Simulation summary

W2GaNaO8 (C2/c, no. 15), temperature: 900, bands: hse06, carriers: electrons, doping: 19 by phonons at Γ and the response to a field (r2SCAN+U) -> low-frequency dielectric constant used as input to AMSET 13.9, effective polar optical phonon energy 69 meV